Computed values

Pb2Tb2O7 in Fd-3m by r2SCAN => shear modulus μ 80 GPa, Young modulus 206 GPa
HgBeSe<sub>2</sub> in I-42d, #122 by r2SCAN+rVV10 => ρ<sub>calc</sub> 6.92 g/cm³, signed distance to the hull of all other phases (positive above) 31 meV/atom, cohesion energy 3.08 eV atom⁻¹